A (101)-oriented surface of V₅Cr₄Zn (space group No. 123) (11.4 Å film) was studied in r2SCAN+rVV10, where its E_vac − EF equals 3.9 eV.
A (110)-oriented surface of BaAg₃Sb₂ (space group No. 12) (8.8 Å film) was studied in r2SCAN+SOC, where its E_vac − EF equals 3.4 eV.
Within r²SCAN, the (001) surface of ScTi3 (space group Pmmn) (20.9 Å film) is found to have an E_vac − EF of 3.4 eV.
Within HSE06, a film with its surfaces parallel to the (110) planes of WRh₈ (about 11 Å thick ({100} on the underlying cubic axes)) is found to have an E_vac − EF of 4.8 eV.
Within PBEsol, a film with its surfaces parallel to the (101̄0) planes of Sr₂Zn₆Ga₃ (about 13 Å thick (on the ordered crystal's own axes), with Tl for the outermost Ga) is found to have an E_vac − EF of 3.4 eV.
Within HSE06, the (110) surface of Sc4ZrAg5 (space group P4/mmm) (7.1 Å film) is found to have an E_vac − EF of 3.6 eV.
Measurements on W2C (phase not stated) find a work function of 4.58 eV (thermionic emission). Within HSE06, the (11-20) surface of W2C (space group P-31m) (5.2 Å film) is found to have an E_vac − EF of 3.9 eV.
Within HSE06, a (112̄0)-oriented surface of LaIrZn (space group No. 187) (10.8 Å film) is found to have an E_vac − EF of 3.2 eV.
A P atom occupying a S lattice site (P(S)) (next to 3 W) in a sheet of TaW₂SnS₈ (1 in 32) was studied in r²SCAN, where its E_vac − EF equals 6.0 eV.
Within r2SCAN+rVV10, a (101̄1)-oriented surface of Ni₃Sn₂ (space group No. 166) (13.2 Å film) is found to have an E_vac − EF of 4.6 eV.
Within r2SCAN+D3(BJ)-ATM, the (100) surface of BaInSb (space group Pnma) (8.2 Å film) is found to have an E_vac − EF of 3.4 eV.
A Sn atom occupying a Ga lattice site (Sn(Ga)) in a sheet of Ni₃GaTe₂ (25% Sn) was studied in MS0, where its E_vac − EF equals 4.3 eV.